- orthorhombic CaNaClBr2 (100) surface [#63], 6.2 Å slab: r2SCAN surface energy 0.4 J/m²
- tetragonal Pt5Fe4V (110) surface [#123], 7.6 Å slab: r2SCAN surface energy 2.4 J/m²
- TiNiSi-type SnPdLa (001) surface, 7.9 Å slab: HSE06 (remark: doubtful: it includes the strain energy of another functional's geometry) surface energy 1.2 J/m²
- FrAlGe [P4/nmm], (101) surface, 7.9 Å film: PET-MAD-S 1.6 (machine-learned potential) surface energy 0.4 J/m²
- tetragonal Rh2YB2C (100) surface [#139], 5.6 Å slab: PBEsol surface energy 2.2 J/m²
- xenotime holmium phosphate (110) surface, 9.8 Å slab: PBEsol surface energy 0.7 J/m²
- monoclinic Al2Cu3Ag2 (001) surface [#12], 13.8 Å slab: MACE-MPA-0 (machine-learned potential) surface energy 0.9 J/m²
- tetragonal Ca4Sr8Ba (100) surface [#87], 7.4 Å slab: HSE03 (remark: doubtful: it includes the strain energy of another functional's geometry) surface energy 0.4 J/m²
- tetragonal Pt8Ta (001) surface [#139], 3.9 Å slab: PET-OMat-S (machine-learned potential) surface energy 2.0 J/m²
- tetragonal Co2WTi3 (101) surface [#123], 11.5 Å slab: HSE06 (remark: doubtful: it includes the strain energy of another functional's geometry) surface energy 2.8 J/m²
- tetragonal Al3FeSc4 (110) surface [#123], 4.5 Å slab: HSE06 (remark: doubtful: it includes the strain energy of another functional's geometry) surface energy 1.5 J/m²
- hexagonal Sn3Mg6Sr2 (10-10) surface [#189], 14.9 Å slab: r²SCAN+rVV10 (remark: doubtful: it includes the strain energy of another functional's geometry) surface energy 0.7 J/m²
- monoclinic CuGdS2 (110) surface [#14], 9.3 Å slab: r2SCAN surface energy 0.7 J/m²
- CuAl5 [Pmmm], (110) surface, 11.2 Å film: rev-vdW-DF2 (remark: doubtful: it includes the strain energy of another functional's geometry) surface energy 0.9 J/m²
- rhombohedral WV6O12 (10-11) surface [#148], 11.2 Å slab: PBEsol surface energy 1.1 J/m²
- Nb4SnSe8 [F-43m], (001) surface, 10.5 Å film: r²SCAN+SOC (remark: doubtful: it includes the strain energy of another functional's geometry) surface energy 0.2 J/m²
- orthorhombic Rh5VTi6 (010) surface [#65], 19.3 Å slab: r2SCAN surface energy 2.0 J/m²
- rhombohedral GaZnAsS (11-20) surface [#160], 5.9 Å slab: HSE06 surface energy 0.6 J/m²
- monoclinic barium carbide (BaC2) [#15], (010) facet, 7.1 Å slab: r²SCAN+rVV10+SOC (remark: doubtful: the cells may differ in a second way, such as a distortion that only some of them made, so their differences needn't come from the stated change) surface energy 0.8 J/m²
- MgCd5Te6 [Cm], (010) surface, 20.6 Å film: HSE06 surface energy 0.2 J/m²
- trigonal ScYRb2S4 (11-20) surface [#164], 3.9 Å slab: PET-OMat-S (machine-learned potential) surface energy 0.3 J/m²
- monoclinic SnPt2SrAs (010) surface [#11], 8.9 Å slab: HSE06 (remark: doubtful: it includes the strain energy of another functional's geometry) surface energy 0.7 J/m²
- RuZnO4 [P2/c], (001) surface, 5.0 Å film: optPBE-vdW (remark: doubtful: it includes the strain energy of another functional's geometry) surface energy 0.9 J/m²
- tetragonal Ni2YSb2 (100) surface [#129], 4.4 Å slab: r²SCAN+rVV10 surface energy 0.8 J/m²
- trigonal Zn2Au2YMg (11-20) surface [#164], 8.9 Å slab: r2SCAN surface energy 1.2 J/m²
- rhombohedral KFrCl2 (11-20) surface [#166], 4.7 Å slab: HSE06 surface energy 0.2 J/m²
- orthorhombic Ga4IrFeY2 (010) surface [#38], 8.4 Å slab: r2SCAN (remark: not the ground state) surface energy 1.6 J/m²
- monoclinic ordered Cd0.8Hg0.2O (100) surface [#12], 14.4 Å slab: r²SCAN+D3(BJ) surface energy 1.8 J/m²
- monoclinic GaCaLiN2 (010) surface [#14], 3.4 Å slab: r2SCAN surface energy 1.3 J/m²
- tetragonal TiBa2Se4 (100) surface [#139], 4.9 Å slab: HSE06 (remark: doubtful: it includes the strain energy of another functional's geometry) surface energy 0.3 J/m²
- cubic PtSrRa2O6 (110) surface [#225], 12.1 Å slab: mBEEF (remark: doubtful: it includes the strain energy of another functional's geometry) surface energy 0.9 J/m²
- tetragonal VHf4N4 (100) surface [#87], 3.4 Å slab: r2SCAN surface energy 2.0 J/m²